{"formula": "AgZnInTe3", "sg": "No. 21", "xc": "the study of doping limits (r²SCAN+rVV10, against HSE06's band edges)", "lowest Fermi level attainable by p-type doping, referenced to the VBM [eV]": 0.18, "n-type Fermi-level limit below EC [eV]": 0.27}
{"formula": "La2Y2O", "sg": "No. 123", "xc": "r²SCAN", "A({001})/A_total from the Wulff construction [%]": 13.2}